crystal	case	theory	remark	result
R-stacked bilayer WS2 halfway between the AbA BcB and AbA CaC stackings	site order: bottom to top, uppercase = anion	rev-vdW-DF2 in Quantum ESPRESSO on VASP's geometries	not checked against measurements; sensitive to the choice of valence shells	energy relative to AbA BcB stacking 14.90 meV per unit cell
monolayer WSe2 capped with one WSSe layer (Se-W-S, S facing up) in AbA CaC stacking order	site letters run upward, cations lowercase and anions uppercase, layers constrained to equal in-plane lattice constants	optB86b-vdW	not checked against measurements; sensitive to the choice of valence shells	energy relative to AbA BcB stacking -0.25 meV per unit cell; interlayer spacing between the facing atomic planes 3.228 Å
parallel bilayer of H-MoTe2 in AbA AbA stacking	under +2% biaxial strain, stacking listed bottom to top, anions in uppercase	optB86b-vdW	not checked against measurements; sensitive to the choice of valence shells	energy relative to AbA BcB stacking 99.43 meV per unit cell; interlayer spacing between the facing atomic planes 4.169 Å
parallel bilayer of WS2 on MoS2 in AbA AbA stacking	site letters run upward, cations lowercase and anions uppercase, layers constrained to equal in-plane lattice constants	DFT-LDA	not checked against measurements	energy relative to AbA BcB stacking 65.78 meV per unit cell; interlayer spacing between the facing atomic planes 3.667 Å; electrostatic potential step (vacuum above minus below) 14.5 mV
a parallel bilayer of MoSe2 in AbA AbA stacking	at -2% biaxial strain, sites lettered from the bottom, anions in capitals	DFT-LDA	not checked against measurements	energy relative to AbA BcB stacking 66.87 meV per unit cell; interlayer spacing between the facing atomic planes 3.813 Å
bilayer of MoSSe (S-Mo-Se from the bottom) midway between AbA BcB and AbA CaC stacking	site order: bottom to top, uppercase = anion	DFT-LDA	not checked against measurements	energy relative to AbA BcB stacking 25.37 meV per unit cell; interlayer spacing between the facing atomic planes 3.111 Å; electrostatic potential step (vacuum above minus below) 1323.0 mV
a bilayer of WSSe (Se-W-S from the bottom) on MoSSe (S-Mo-Se from the bottom) midway between AbA BcB and AbA CaC stacking	sites lettered from the bottom, anions in capitals, strained to a common lattice	DFT-LDA	not checked against measurements	energy relative to AbA BcB stacking 16.12 meV per unit cell; interlayer spacing between the facing atomic planes 3.262 Å; electrostatic potential step (vacuum above minus below) 54.6 mV
AbA AbA-stacked MoS2 bilayer at 0° twist	under +2% biaxial strain, stacking listed bottom to top, anions in uppercase	DFT-LDA	not checked against measurements	energy relative to AbA BcB stacking 76.45 meV per unit cell; interlayer spacing between the facing atomic planes 3.649 Å
R-stacked bilayer WSe2 halfway between the AbA BcB and AbA CaC stackings	under -4% biaxial strain, stacking listed bottom to top, anions in uppercase	rev-vdW-DF2 in Quantum ESPRESSO on VASP's geometries	not checked against measurements; sensitive to the choice of valence shells	energy relative to AbA BcB stacking 11.27 meV per unit cell
a bilayer of MoSSe (S-Mo-Se from the bottom) on WSe2 in AbA CaC stacking	sites lettered from the bottom, anions in capitals, strained to a common lattice	DFT-LDA	not checked against measurements	energy relative to AbA BcB stacking 11.81 meV per unit cell; interlayer spacing between the facing atomic planes 2.987 Å; electrostatic potential step (vacuum above minus below) 630.4 mV; interlayer shear mode of rigid layers 18.3 cm-1; interlayer breathing mode of rigid layers 30.0 cm-1
AbA-CaC-stacked bilayer of Janus H-MoSTe (Te-Mo-S, bottom to top) on WSe2	site letters run upward, cations lowercase and anions uppercase, layers constrained to equal in-plane lattice constants	DFT-LDA	not checked against measurements	energy relative to AbA BcB stacking -7.95 meV per unit cell; interlayer spacing between the facing atomic planes 3.260 Å; electrostatic potential step (vacuum above minus below) -1277.1 mV; interlayer shear mode of rigid layers 18.1 cm-1; interlayer breathing mode of rigid layers 26.9 cm-1
bilayer of H-WSTe (Te-W-S from the bottom) on WSe2 midway between AbA BcB and AbA CaC stacking	site letters run upward, cations lowercase and anions uppercase, layers constrained to equal in-plane lattice constants	RPA@PBEsol on r²SCAN+rVV10 geometries	not checked against measurements; sensitive to the layer spacing, which this method didn't relax	energy relative to AbA BcB stacking 9.07 meV per unit cell